DFT results

Crystal	Space group	Case	Theory	Remark	E_kink [meV]	Mean thermal kink spacing x0 (independent-kink estimate, 25 °C) [nm]	Mean thermal kink spacing x0 (independent-kink estimate, 200 °C) [nm]	Mean thermal kink spacing x0 (independent-kink estimate, 400 °C) [nm]
Ni	Fm-3m	kink in the B step (close-packed, with a triangular microfacet) on the (111) surface, unreconstructed, from the vicinal (9 11 5) surface with kinks 6.1 Å apart and terraces 7.1 Å wide	LDA on rescaled PBEsol geometries	the same calculation in r2SCAN+rVV10 missed its lab check	240	1400	44	7.9